Calculated properties

Calculations on AlB$_{3}$N$_{2}$P$_{2}$ (space group Cm) with DFT (r2SCAN) yield a formation energy of -0.53 eV per atom.
With LAK, we obtain for a (100) slab of alpha-cristobalite-like CO$_{2}$ (film thickness 8.2 Å) an electron affinity of 4.14 eV.
With TASK, we obtain for F substituting for O (site 2 of 3) in Li3CrO4 (space group Pmn21) (6.25% F) a largest spin moment on one atom of 1.939 μB.
Calculations on La$_{2}$Pt$_{3}$AuSi$_{4}$ (space group C2) with DFT (r2SCAN) yield a density of states within about 0.4 eV of the Fermi level of 0.377 states/eV per atom.
Calculations on the $\mathrm{Cr_{Fe}}$ defect in V$_{2}$MnFe (space group P4/mmm) (x_Cr = 25%) with DFT (r2SCAN) (remark: doubtful) yield a density of states within about 0.4 eV of the Fermi level of 0.520 states/eV per atom, a spin polarisation near the Fermi level of 19.89 %, a net spin moment of the cell of 2.734 μB and a largest spin moment on one atom of 2.801 μB.
In the lab, HfO2 (phase not stated) shows a band gap of 6.0 eV (gate oxide). Calculations on the $\mathrm{Ta_{Hf}}$ defect in t-HfO$_{2}$ (-2% (001) epitaxial strain, dopant fraction 1/8) with HSE03 yield a calculated widest gap near the Fermi level of 4.040 eV, a calculated gap between filled and empty levels of 0.953 eV, a net spin moment of the cell of 1 μB and a largest spin moment on one atom of 0.747 μB.
Calculations on the $\mathrm{As_{Sn}}$ defect in AuSn (space group Cmcm) (-1.5% (11-20) epitaxial strain, dopant fraction 1/16) with DFT (PBEsol) yield a density of states within about 0.4 eV of the Fermi level of 0.358 states/eV per atom.
Calculations on the neutral $\mathrm{V_{Sc}}$ defect in Sc$_{2}$ZnAl (space group Fm-3m) (32-atom supercell, referenced to the pure elements) with DFT (PBEsol) (remark: doubtful) yield a formation energy of 2.25 eV.
Calculations on a (10-10) slab of ScAgGe (space group P-62m) (film thickness 3.9 Å) with rev-vdW-DF2 yield a density of states within about 0.2 eV of the Fermi level of 1.014 states/eV per atom.
Calculations on In2Al3As3P2 (space group Imm2) with MACE-MPA-0 (machine-learned potential) yield a longitudinal speed of sound in a polycrystal of 5.398 km/s, a transverse speed of sound in a polycrystal of 2.834 km/s and an elastic Debye temperature of 325.6 K.
With PBEsol+D3(BJ), we obtain for a (11-20) slab of CuPt-type In$_{0.5}$Al$_{0.5}$P (film thickness 8.1 Å) an ionization energy of 5.44 eV.
With DFT (PBEsol), we obtain for the (100) surface of Mn2CuSn (space group Ama2) (8.6 Å film) a magnetic moment of 1.37 μB per atom.